{"formula": "ordered Mn8Si0.5Ge0.5", "sg": "C2/m", "xc": "optB88-vdW", "remark": "doubtful: it includes the strain energy of another functional's geometry", "enthalpy of mixing ΔH_mix from the I4/mmm end members Mn8Si and Mn8Ge [meV/atom]": 1.072}